DFT results

Compound & Symmetry & System & measured & Method & Remark & Result \\
\hline
antiperovskite Sr$_3$SnO & Pm$\bar{3}$m & - & - & PBEsol & - & reflectance at 589 nm 39.83 %; refractive index at 589 nm 3.388; extinction coefficient at 589 nm 1.808; refractive index at 193 nm 0.810; extinction coefficient at 193 nm 1.330 \\
Cu2HgSnS4 & I-42m & at 6 GPa & - & PBEsol & - & reflectance at 589 nm 28.78 %; refractive index at 589 nm 2.946; extinction coefficient at 589 nm 0.988; refractive index at 193 nm 2.134; extinction coefficient at 193 nm 1.915 \\
SbNiF$_6$ & R$\bar{3}$ & - & - & PBEsol & doubtful: two programs disagree under PBEsol & reflectance at 589 nm 43.72 % \\
CuAlS$_2$ & Cm & - & CuAlS2 (chalcopyrite, I-42d): refractive index = 2.4 & PBEsol & - & reflectance at 589 nm 28.11 %; refractive index at 589 nm 3.213; extinction coefficient at 589 nm 0.358; refractive index at 193 nm 2.227; extinction coefficient at 193 nm 2.224 \\
WMoPd$_4$ & P4/mmm & [001]–[110] shear strain: +1.5% & - & PBEsol & - & reflectance at 589 nm 57.53 %; refractive index at 589 nm 2.581; extinction coefficient at 589 nm 3.389; refractive index at 193 nm 0.989; extinction coefficient at 193 nm 2.269 \\
Ga6P2AsSb3 & P3m1 & - & - & r²SCAN & - & reflectance at 589 nm 37.45 %; refractive index at 589 nm 4.109; extinction coefficient at 589 nm 0.422; refractive index at 193 nm 1.107; extinction coefficient at 193 nm 2.609 \\
Ti$_2$TaVN$_2$ & P4mm & - & - & r2SCAN+rVV10 & - & reflectance at 589 nm 53.75 %; refractive index at 589 nm 2.848; extinction coefficient at 589 nm 3.134; refractive index at 193 nm 1.688; extinction coefficient at 193 nm 2.320 \\
Cu3Au-type TiPt$_3$ & - & -3% [110] uniaxial strain & - & r²SCAN & - & reflectance at 589 nm 61.69 %; extinction coefficient at 589 nm 3.913; refractive index at 193 nm 1.239; extinction coefficient at 193 nm 1.950 \\
tetragonal SrSnO$_3$ & - & -2.4% [110] uniaxial strain & - & HSE06+BSE & - & reflectance at 589 nm 11.55 %; refractive index at 589 nm 2.030 \\
BaCoO$_2$ & P4/nmm & - & - & PBEsol & not the ground state & reflectance at 589 nm 11.27 %; refractive index at 589 nm 1.874; extinction coefficient at 589 nm 0.434; refractive index at 193 nm 2.150; extinction coefficient at 193 nm 0.990 \\
InSb & Cmcm & - & InSb (phase not stated): refractive index = 4 (infrared) & r²SCAN & - & reflectance at 589 nm 68.30 %; refractive index at 589 nm 3.621; extinction coefficient at 589 nm 4.933; refractive index at 193 nm 0.776; extinction coefficient at 193 nm 2.122 \\
Sc$_3$TiN$_2$ & P6$_3$/mmc & at a pressure of 6 GPa & - & r²SCAN & - & reflectance at 589 nm 39.89 %; refractive index at 589 nm 2.399; extinction coefficient at 589 nm 2.100; refractive index at 193 nm 1.953; extinction coefficient at 193 nm 1.517 \\
CdHg$_3$MgSe$_5$ & Imm2 & at a pressure of 1.5 GPa & - & HSE06 & - & reflectance at 589 nm 23.49 %; refractive index at 589 nm 2.802; refractive index at 193 nm 2.298; extinction coefficient at 193 nm 1.508 \\
WPtCu & I4mm & - & - & OFR2 & - & reflectance at 589 nm 50.85 %; refractive index at 589 nm 3.387; extinction coefficient at 589 nm 2.885; refractive index at 193 nm 1.451; extinction coefficient at 193 nm 2.429 \\
Co3Pt2PdNi2 & Pmmm & +2.4% uniaxial strain along [001] & - & PBEsol & - & reflectance at 589 nm 71.46 %; refractive index at 589 nm 2.538; refractive index at 193 nm 1.208; extinction coefficient at 193 nm 1.689 \\
RePd$_6$Au$_2$ & C2/m & +0.5% biaxial strain parallel to (010) & - & r²SCAN & - & reflectance at 589 nm 68.77 %; refractive index at 589 nm 2.890; extinction coefficient at 589 nm 4.677; refractive index at 193 nm 1.081; extinction coefficient at 193 nm 1.709 \\
Ti$_4$N$_5$ & I4/m & [110]–[001] shear strain: +1.8% & - & PBEsol & - & reflectance at 589 nm 40.52 %; refractive index at 589 nm 3.075; extinction coefficient at 589 nm 2.018; refractive index at 193 nm 2.086; extinction coefficient at 193 nm 2.076 \\
GdGaO$_3$ & Pm$\bar{3}$m & - & - & PBEsol & - & reflectance at 589 nm 21.62 %; refractive index at 589 nm 2.701; extinction coefficient at 589 nm 0.297; refractive index at 193 nm 2.563; extinction coefficient at 193 nm 1.294 \\
Rb$_3$SF & Pm$\bar{3}$m & - & - & G0W0+BSE & - & reflectance at 589 nm 9.579 %; refractive index at 589 nm 1.896 \\
Ti2NbB4 & Immm & - & - & r²SCAN & - & reflectance at 589 nm 51.22 %; refractive index at 589 nm 3.370; refractive index at 193 nm 2.236; extinction coefficient at 193 nm 2.239 \\
Au$_5$AgP & P4/mmm & - & - & TASK & - & reflectance at 589 nm 66.56 %; refractive index at 589 nm 2.023; extinction coefficient at 589 nm 3.881; refractive index at 193 nm 1.384; extinction coefficient at 193 nm 1.661 \\
PdNi$_2$Cu$_2$In & P3m1 & - & - & r²SCAN & - & reflectance at 589 nm 60.61 %; refractive index at 589 nm 2.271; extinction coefficient at 589 nm 3.517; refractive index at 193 nm 1.397; extinction coefficient at 193 nm 1.727 \\
MgCuSTe & P4/mmm & at a pressure of 3 GPa & - & r²SCAN & doubtful & reflectance at 589 nm 15.64 % \\
MgAl$_2$PbO$_6$ & P$\bar{3}$m1 & - & - & rev-vdW-DF2 & - & reflectance at 589 nm 9.528 %; refractive index at 589 nm 1.841; extinction coefficient at 589 nm 0.261; refractive index at 193 nm 2.036; extinction coefficient at 193 nm 0.554 \\